Computed values

## tetragonal Pt2Si
r2SCAN+SOC results
remark: not checked against measurements
Fermi surface area (both spin channels included): 26.6 Å⁻²
⟨v_F⟩: 11.0 ×10⁵ m/s
N(E_F): 0.248 states/(eV atom)